HSEsol predicts that SrCa2P2 (space group P6_3/mmc) has a formation enthalpy of -1.20 eV per atom.
PBE gives Ba2(NO3)(OH)3 (space group P-62m) a formation enthalpy of -1.55 eV per atom.
r2SCAN+U predicts that CoZrI5Br (space group C2/m) has a formation enthalpy of -0.84 eV per atom.
r2SCAN+rVV10 gives Ba2ScVO6 (space group Cmc2_1) a formation enthalpy of -3.25 eV per atom.
PBE predicts that V2B4O7(BO3) (space group P321) has a formation enthalpy of -2.25 eV per atom.
r2SCAN+U gives NiAlO2(OH) (space group Cmc2_1) a formation enthalpy of -2.02 eV per atom.
PBE predicts that RbTlSe2 (space group I-42d) has a formation enthalpy of -0.63 eV per atom.
r2SCAN predicts that TlSrF3 (space group P4/nmm) has a formation enthalpy of -3.29 eV per atom.